{"formula": "ThAsS", "sg": "P4/nmm", "case": "(101) surface, 14.3 Å film", "xc": "r2SCAN meta-GGA", "surface energy σ [J/m2]": 0.90}
{"formula": "intermetallic W3CoNiAl3", "sg": "P-62c, #190", "xc": "r2SCAN meta-GGA", "DOS within ~0.4 eV of EF [states/eV per atom]": 0.739, "mixing energy relative to W3Co2Al3 and W3Ni2Al3 in the P-62m structure [meV atom⁻¹]": 4.889}